First-principles data

- Sb2SSeTe, sheet, +4.5% biaxial strain in its plane: LDA (remark: doubtful) ionization potential 5.42 eV
- molybdenum diselenide, 2D sheet, in-plane strain: +0.75%, biaxial: MS2 ionization potential 5.52 eV